{"compound": "sapphire (aluminum oxide)", "system": "As_{Al}, charge state q = 0", "method": "DFT (PBEsol)", "nearest-neighbor As–O distance (3 O atoms) [Å]": 2.02, "As–O bond-stretching force constant (3 nearest O neighbours) [eV/Å²]": 4.1, "d(As–O) for the 4th–6th nearest O atoms [Å]": 2.15, "radial spring constant between arsenic and the 4th to 6th closest oxygen atoms [eV/Å²]": 1.8}